## Sn2GePb9 (P3m1, No. 156)
GGA-PBEsol results
calculated band gap: 0.00 eV

## CaZn2PBr3 (Pm, No. 6)
evGW0@r2SCAN results
calculated band gap: 3.51 eV